Formula; Symmetry; Case; Theory; Remark; Result
lithium copper indium arsenide (Li2CuInAs2); R3m, #160; under an applied pressure of 10 GPa; DFT-PBE; -; average DOS within approximately ±0.2 eV of the Fermi level 0.035 states/eV per atom
lead zinc sulfide (PbZnS2); P-6m2, #187; -; rVV10; -; directionally averaged hole effective mass (harmonic mean) 1.168 m0
ordered HgTe0.5S0.5; R-3m, #166; constrained to the Pb2TeS lattice; DFT-PBE; -; theoretical electronic band gap 0.00 eV
Li2Pt intermetallic; P6/mmm, #191; -; DFT-r2SCAN; -; "elastic constant C33 246.1 GPa; elastic constant C44 17.07 GPa; Poisson's ratio (Voigt–Reuss–Hill average) 0.308; isotropic aggregate V_P 3.588 km/s; transverse acoustic velocity v_T in polycrystalline form 1.890 km/s; Debye temperature from elastic constants 264.0 K"
Cu4PtNi2Al; R-3m; -; DFT-PBEsol; -; average DOS within approximately ±0.2 eV of the Fermi level 0.509 states/eV per atom
Li4BN2Cl; P4/mmm, #123; -; DFT-PBEsol; -; bulk modulus B 14 GPa
RuNi; R-3m; -; optB88-vdW; -; "average DOS within approximately ±0.2 eV of the Fermi level 1.423 states/eV per atom; mean Fermi speed 3.525 10⁵ m/s"
ordered Hf0.5Zr0.5NbO4; P-4m2, #115; biaxially strained by -2% in the (001) plane; DFT-PBE; doubtful: the average over energy may be far from the value at the Fermi level itself, and can even change the other way; average DOS within approximately ±0.4 eV of the Fermi level 0.535 states/eV per atom
ZrTiGe2; Pmmn; at 6 GPa; DFT-PBEsol; -; "lattice constant a 3.736 Å; unit-cell parameter b 7.406 Å; lattice parameter c 4.747 Å; density 7.190 g/cc; avg. NN distance r_NN 2.618 Å; shortest Ge–X distance (X in the first shell) 2.588 Å"
ordered Ba0.75Sr0.25Te; Pm-3m, #221; uniaxial strain ∥ [110]: +2%, transverse dimensions constant; DFT-PBEsol; -; static k value 13.7
Li2NbPO6; R3, #146; -; DFT-PBE; -; electron effective mass 1.73 m0
Ni6Al7In2; R3; +2.4% uniaxial strain along [1-100]; DFT-PBE; -; volume 15.0 Å³ per atom